Simulation summary

ordered Zr0.375Hf0.625Si (Pm); DFT-r2SCAN; avg. NN distance at the Hf site (7 neighbors) 2.756 Å